| Compound | System | Method | Remark | Result |
|---|---|---|---|---|
| gaseous Mo(C2Me2)(CO)4 | name: (2-butyne)tetracarbonylmolybdenum | binary-encounter-Bethe (BEB) theory on Hartree-Fock orbitals with an ωB97M-V threshold | not checked against measurements; Hartree-Fock's electronic state may differ from DFT's | total electron ionization (EI) cross-section maximum 24.3 Å²; electron energy at the ionization cross section maximum 84 eV |
| gaseous Hf(NH2)2(NMe2)2 | name: diamidobis(dimethylamido)hafnium | binary-encounter-Bethe (BEB) theory on Hartree-Fock orbitals with an ωB97M-V threshold | not checked against measurements; Hartree-Fock's electronic state may differ from DFT's | total electron ionization (EI) cross-section maximum 25.0 Å²; electron energy at the ionization cross section maximum 76 eV |
| gaseous CH3C≡CH | name: propyne | binary-encounter-Bethe (BEB) theory on Hartree-Fock orbitals with an ωB97M-V threshold | - | total electron ionization (EI) cross-section maximum 7.05 Å² |
| gaseous BH2(OH) | name: hydroxyborane | binary-encounter-Bethe (BEB) theory on Hartree-Fock orbitals with an ωB97M-V threshold | not checked against measurements | total electron ionization (EI) cross-section maximum 4.20 Å²; electron energy at the ionization cross section maximum 83 eV |
| gaseous Sn(CH2SiMe3)Cl3 | name: trichloro(trimethylsilylmethyl)tin | binary-encounter-Bethe (BEB) theory on Hartree-Fock orbitals with an ωB97M-V threshold | not checked against measurements | total electron ionization (EI) cross-section maximum 25.9 Å²; electron energy at the ionization cross section maximum 71 eV |
| gaseous GeH3(NEtMe) | name: (ethylmethylamino)germane | binary-encounter-Bethe (BEB) theory on Hartree-Fock orbitals with an ωB97M-V threshold | not checked against measurements | total electron ionization (EI) cross-section maximum 14.8 Å²; electron energy at the ionization cross section maximum 72 eV |
| gaseous Ir(PF3) | name: (trifluorophosphine)iridium | binary-encounter-Bethe (BEB) theory on Hartree-Fock orbitals with an ωB97M-V threshold | not checked against measurements; Hartree-Fock's electronic state may differ from DFT's | total electron ionization (EI) cross-section maximum 11.4 Å²; electron energy at the ionization cross section maximum 89 eV |
| gaseous CF3CF=CHF | name: (Z)-1,2,3,3,3-pentafluoropropene | binary-encounter-Bethe (BEB) theory on Hartree-Fock orbitals with an ωB97M-V threshold | - | total electron ionization (EI) cross-section maximum 9.09 Å² |
| gaseous SiHClI | name: chloroiodosilyl radical | binary-encounter-Bethe (BEB) theory on Hartree-Fock orbitals with an ωB97M-V threshold | not checked against measurements | total electron ionization (EI) cross-section maximum 11.7 Å²; electron energy at the ionization cross section maximum 59 eV |
| gaseous Pt(CO)2(OH2) | name: aquadicarbonylplatinum | binary-encounter-Bethe (BEB) theory on Hartree-Fock orbitals with an ωB97M-V threshold | not checked against measurements; Hartree-Fock's electronic state may differ from DFT's | total electron ionization (EI) cross-section maximum 13.9 Å²; electron energy at the ionization cross section maximum 87 eV |
| gaseous NtBu | name: tert-butylnitrene | binary-encounter-Bethe (BEB) theory on Hartree-Fock orbitals with an ωB97M-V threshold | - | total electron ionization (EI) cross-section maximum 11.9 Å² |
| gaseous C6F5 | name: pentafluorophenyl radical | binary-encounter-Bethe (BEB) theory on Hartree-Fock orbitals with an ωB97M-V threshold | its ionization threshold is unsure | total electron ionization (EI) cross-section maximum 12.9 Å² |
| gaseous ZrCl(OH)3 | name: chlorotrihydroxozirconium | binary-encounter-Bethe (BEB) theory on Hartree-Fock orbitals with an ωB97M-V threshold | not checked against measurements; Hartree-Fock's electronic state may differ from DFT's | total electron ionization (EI) cross-section maximum 12.2 Å²; electron energy at the ionization cross section maximum 84 eV |
| gaseous ZrCl3(NSi2H6) | name: trichloro(disilylamido)zirconium | binary-encounter-Bethe (BEB) theory on Hartree-Fock orbitals with an ωB97M-V threshold | not checked against measurements; Hartree-Fock's electronic state may differ from DFT's | total electron ionization (EI) cross-section maximum 21.7 Å²; electron energy at the ionization cross section maximum 71 eV |
| gaseous MoH2Cl | name: chlorodihydridomolybdenum | binary-encounter-Bethe (BEB) theory on Hartree-Fock orbitals with an ωB97M-V threshold | not checked against measurements; Hartree-Fock's electronic state may differ from DFT's | total electron ionization (EI) cross-section maximum 8.99 Å²; electron energy at the ionization cross section maximum 69 eV |
| gaseous InH2Ph | name: dihydrido(phenyl)indium | binary-encounter-Bethe (BEB) theory on Hartree-Fock orbitals with an ωB97M-V threshold | not checked against measurements | total electron ionization (EI) cross-section maximum 17.3 Å²; electron energy at the ionization cross section maximum 73 eV |
| gaseous SiH2(OEt)2 | name: diethoxysilane | binary-encounter-Bethe (BEB) theory on Hartree-Fock orbitals with an ωB97M-V threshold | not checked against measurements | total electron ionization (EI) cross-section maximum 16.6 Å²; electron energy at the ionization cross section maximum 81 eV |
| gaseous NiCp(allyl) | name: (allyl)(cyclopentadienyl)nickel | binary-encounter-Bethe (BEB) theory on Hartree-Fock orbitals with an ωB97M-V threshold | not checked against measurements; its ionization threshold is unsure; Hartree-Fock's electronic state may differ from DFT's | total electron ionization (EI) cross-section maximum 20.0 Å²; electron energy at the ionization cross section maximum 82 eV |
| gaseous BCl(NMe3) | name: chloro(trimethylamine)boron | binary-encounter-Bethe (BEB) theory on Hartree-Fock orbitals with an ωB97M-V threshold | not checked against measurements | total electron ionization (EI) cross-section maximum 15.9 Å²; electron energy at the ionization cross section maximum 72 eV |
| gaseous SnH(OMe)2 | name: hydridodimethoxotin | binary-encounter-Bethe (BEB) theory on Hartree-Fock orbitals with an ωB97M-V threshold | not checked against measurements | total electron ionization (EI) cross-section maximum 12.4 Å²; electron energy at the ionization cross section maximum 78 eV |
| gaseous Re(OH) | name: hydroxorhenium | binary-encounter-Bethe (BEB) theory on Hartree-Fock orbitals with an ωB97M-V threshold | not checked against measurements; Hartree-Fock's electronic state may differ from DFT's | total electron ionization (EI) cross-section maximum 7.13 Å²; electron energy at the ionization cross section maximum 72 eV |
| gaseous C3H8 | name: propane | binary-encounter-Bethe (BEB) theory on Hartree-Fock orbitals with an ωB97M-V threshold | its ionization threshold is unsure | total electron ionization (EI) cross-section maximum 8.53 Å² |
| gaseous POBr | name: bromooxophosphorus | binary-encounter-Bethe (BEB) theory on Hartree-Fock orbitals with an ωB97M-V threshold | not checked against measurements | total electron ionization (EI) cross-section maximum 7.85 Å²; electron energy at the ionization cross section maximum 72 eV |
| gaseous InCl2(NiPr2) | name: dichloro(diisopropylamido)indium | binary-encounter-Bethe (BEB) theory on Hartree-Fock orbitals with an ωB97M-V threshold | not checked against measurements | total electron ionization (EI) cross-section maximum 26.9 Å²; electron energy at the ionization cross section maximum 76 eV |
| gaseous WO2Br2 | name: dibromodioxotungsten | binary-encounter-Bethe (BEB) theory on Hartree-Fock orbitals with an ωB97M-V threshold | not checked against measurements; Hartree-Fock's electronic state may differ from DFT's | total electron ionization (EI) cross-section maximum 12.8 Å²; electron energy at the ionization cross section maximum 79 eV |
| gaseous ScHCl2 | name: dichlorohydridoscandium | binary-encounter-Bethe (BEB) theory on Hartree-Fock orbitals with an ωB97M-V threshold | not checked against measurements; Hartree-Fock's electronic state may differ from DFT's | total electron ionization (EI) cross-section maximum 10.0 Å²; electron energy at the ionization cross section maximum 68 eV |
| gaseous Ge(OH)(OiPr) | name: hydroxo(isopropoxo)germanium | binary-encounter-Bethe (BEB) theory on Hartree-Fock orbitals with an ωB97M-V threshold | not checked against measurements | total electron ionization (EI) cross-section maximum 13.9 Å²; electron energy at the ionization cross section maximum 80 eV |
| gaseous Si(OMe)3(OEt) | name: ethoxytrimethoxysilane | binary-encounter-Bethe (BEB) theory on Hartree-Fock orbitals with an ωB97M-V threshold | not checked against measurements | total electron ionization (EI) cross-section maximum 21.3 Å²; electron energy at the ionization cross section maximum 86 eV |
| gaseous PdOCl | name: chlorooxopalladium | binary-encounter-Bethe (BEB) theory on Hartree-Fock orbitals with an ωB97M-V threshold | not checked against measurements; its ionization threshold is unsure; Hartree-Fock's electronic state may differ from DFT's | total electron ionization (EI) cross-section maximum 9.21 Å²; electron energy at the ionization cross section maximum 81 eV |
| gaseous IrO2Br2 | name: dibromodioxoiridium | binary-encounter-Bethe (BEB) theory on Hartree-Fock orbitals with an ωB97M-V threshold | not checked against measurements; its ionization threshold is unsure; Hartree-Fock's electronic state may differ from DFT's | total electron ionization (EI) cross-section maximum 13.7 Å²; electron energy at the ionization cross section maximum 78 eV |
| gaseous Co(O)H | name: hydridooxocobalt | binary-encounter-Bethe (BEB) theory on Hartree-Fock orbitals with an ωB97M-V threshold | not checked against measurements; Hartree-Fock's electronic state may differ from DFT's | total electron ionization (EI) cross-section maximum 4.64 Å²; electron energy at the ionization cross section maximum 94 eV |
| gaseous Si(NMe2)3(NEtMe) | name: tris(dimethylamino)(ethylmethylamino)silane | binary-encounter-Bethe (BEB) theory on Hartree-Fock orbitals with an ωB97M-V threshold | not checked against measurements | total electron ionization (EI) cross-section maximum 36.0 Å²; electron energy at the ionization cross section maximum 76 eV |